DFT results

reaction Ir(acac)2* + O* → Ir(acac)* + CH3C(O)2CHC(CH3)O* on Ir(211), acac: acetylacetonate
functional: harmonic transition-state theory on rev-vdW-DF2
remark: this method missed its lab check on barriers; the barrier may be far too high, as the path may not begin at the reactant's lowest pose
log10 k$_{fwd}$ (s⁻¹ per site, unit coverages) at 200 °C: -11.0
log10 k$_{fwd}$ (s⁻¹ per site, unit coverages) at 300 °C: -6.9
log10 k$_{fwd}$ (s⁻¹ per site, unit coverages) at 400 °C: -3.9
lg(k$_{rev}$/s⁻¹) at 300 °C, site-normalised, unit coverages: 0.8

gas-phase dissociative ionization e⁻ + SnMe3Ph → SnMe3⁺ + Ph + 2 e⁻
functional: B2GP-PLYP-D3(BJ)//ωB97X-D3(BJ)
remark: not checked against measurements
0 K thermochemical limit for the reaction: 9.79 eV

amorphous InGaZnO$_{4}$ cooled from the melt at 3 K/ps, O atom (bonded to 1 Ga and 3 Zn; 2.87 Å from the defect) at an O vacancy (charge 0; the missing O was bonded to 1 Ga and 3 Zn; nearest metals Ga at 1.6 Å, Zn at 1.8 Å, Zn at 1.8 Å, Zn at 3.1 Å and Ga at 3.4 Å)
functional: r2SCAN
remark: such values missed their lab check; a learned potential made the glass
¹⁷O quadrupole coupling constant (C_Q): 1.68 MHz
quadrupolar asymmetry parameter η$_{Q}$: 0.18

Zr-substituted perovskite BaTiO$_{3}$ (4 Zr on Ti sites per 8 formula units), one SQS realization, cell and ions fully relaxed at 0 GPa, Cc, axes a$_{pc}$ ≤ b$_{pc}$ ≤ c$_{pc}$
functional: PBEsol on r2SCAN+rVV10 geometries
remark: this method missed its lab check
aa component of the electronic dielectric tensor: 5.36
ε$_{∞}$ along b: 5.32
optical permittivity ε$_{∞}$ along c: 5.32

a free-standing (101) film of 3 cation layers cut from non-polar orthorhombic (Pbcn) Hf0.5Zr0.5O2, indexed on a 4.9 × 5.7 × 5.2 Å cell, Hf and Zr in alternate planes, bare
functional: HSE06 on r2SCAN+rVV10 geometries
remark: not checked against measurements; the film left that phase as it relaxed, and what it became depends on the search
slab energy in excess of the bulk crystal divided by the total area of both surfaces: 1.194 J/m^2
E$_{rel}$ (reference: bulk monoclinic P21/c): 1100.8 meV per cation
absolute vacuum-level difference between the two surfaces: 0.00 eV

m-HfO$_{2}$, V$_{O}$–Nb$_{Hf}$ pair, at the O site with 3 Hf neighbors (average distance 2.08 Å), spin moment 0 μB in the +3 charge state and 1 μB in the +2 charge state
functional: HISS
remark: the pair isn't bound at some charges; the host also self-traps holes; such values missed their lab check
photon energy of vertical emission on hole capture at charge +2, if radiative: 2.39 eV
vertical photoionization energy for hole emission from charge state +3: 4.72 eV

α-cristobalite SiO2(101) with 4.9 single silanols per nm², reaction O-SiMe2(NMe2)* + H2O2 → O-SiMe2(OOH)* + HNMe2 (co-reactant's ligand exchange; following O-H* + SiMe2(NMe2)2 → O-SiMe2(NMe2)* + HNMe2; the grafted Si is bonded to one O of the surface), 1.63 nm² cell
functional: r2SCAN+rVV10
Si–O distance for the bond formed in the reaction, in the product: 1.68 Å
H–O distance for the bond formed in the reaction, in the product: 0.96 Å

a-In-Zn-O (cation ratio In:Zn = 1:2), O atom (bonded to 1 In and 3 Zn; 3.58 Å from the defect) at an O vacancy holding one H (charge +1; as H on metal; the missing O was bonded to 2 In and 2 Zn; nearest metals Zn at 2.0 Å, Zn at 2.1 Å, In at 2.1 Å, In at 2.4 Å and Zn at 3.4 Å)
functional: HSE06 on r2SCAN geometries
remark: such values missed their lab check; a learned potential made the glass
¹⁷O quadrupole coupling constant (C_Q): 2.69 MHz

Rh(CO)* on the Si-terminated RhSi(011) surface (MnP structure type, axes b < a < c)
functional: rev-vdW-DF2
remark: this method missed its lab check
formation energy relative to Rh(s), CH$_{4}$(g), H$_{2}$O(g) and H$_{2}$(g): 1.33 eV

Al$_{3}$Lu (space group Pm$\bar{3}$m), point defect N$_{i}$
functional: PBEsol
remark: not checked against measurements
formation energy above that of the most favorable N site, at the Al-rich extreme where the formation energy of a native defect falls to zero: 0.12 eV
formation energy above that of the most favorable N site, at the Lu-rich extreme where the formation energy of a native defect falls to zero: 0.00 eV
ΔE$_{f}$ relative to the most stable N site (midpoint chemical potentials): 0.00 eV

clean TiN(100), full inhibitor layer of ethanethiol (bound by EtSH → C2H5S* + ½ H2), lateral cell area 1.78 nm², 5.0 molecules per square nanometre
functional: r2SCAN+rVV10
work function: 4.13 eV

hydrogen-terminated silicon (111) with one hydrogen atom on each outermost silicon atom, O atom (in OH; bonded to H, and to Si of the surface; one of 2 alike) of reacted H2O2 (split into 2 × OH (on Si)), adsorbate coverage of 0.87 per nm²
functional: HSE06 ΔSCF on r2SCAN+rVV10 geometries
remark: other products may be lower
O 1s binding energy (referenced to the vacuum level of the adsorbate-free surface, calibrated to one measured line): 536.57 eV

InP, point defect Bi$_{P}$, zero net charge
functional: HSE06
diagonal element of the isotropic on-site force-constant matrix of Bi: 10.2 eV/Å²

interstitial C atom at the boundary between fcc Rh grains meeting on (1 $\bar{4}$ 1)/($\bar{1}$1 $\bar{4}$ 5), asymmetric Σ27, 35.4°, number 41 of 129 candidate sites, most stable first, ranked by a machine-learned force field, solute areal density 1.09 nm⁻²
functional: LAK + Landauer transport
remark: the same calculation in r2SCAN missed its lab check on pure metals' clean boundaries
Δγ$_{GB}$ (specific resistance change from the clean GB): 0.026 fΩ m²
area-normalized resistance: 0.458 fΩ m²
mean electron reflection probability for incidence from the (1 $\bar{4}$ 1) grain: 52.4 %
mean electron reflection probability for incidence from the ($\bar{1}$1 $\bar{4}$ 5) grain: 51.9 %
Landauer conductance divided by cross-sectional area: 1.138 ×10¹⁵ S/m²

reaction MoCp2Cl2* + B* → MoCp2Cl* + BCl* on Mo(110)
functional: r2SCAN+rVV10//rev-vdW-DF2
remark: this method puts whole depositions too far uphill
reaction energy with each species adsorbed separately: -2.59 eV

adsorbate-free Ge(001)-(2×1), reaction PH3(g) → PH2* + H* (dissociative adsorption) at neighbouring atoms of two dimers in one row (bare Ge and bare Ge), 2.56 nm² surface cell
functional: transition-state theory on RPBE//r2SCAN+rVV10
remark: r2SCAN+rVV10 missed its lab check on barriers
log₁₀ of the rate of crossing the barrier from the gas, per free site, in s⁻¹, at p = 1 Torr and T = 300 °C: -0.4
log₁₀ of the rate of crossing the barrier from the gas, per free site, in s⁻¹, at p = 1 Torr and T = 400 °C: 0.0
log₁₀ of the rate of crossing the barrier from the gas, per free site, in s⁻¹, at p = 1 Torr and T = 500 °C: 0.3
log₁₀ of the first-order rate constant for reaction from the adsorbed state, in s⁻¹, at 300 °C: 7.1
log₁₀ of the first-order rate constant for reaction from the adsorbed state, in s⁻¹, at 400 °C: 7.9
log₁₀ of the first-order rate constant for reaction from the adsorbed state, in s⁻¹, at 500 °C: 8.5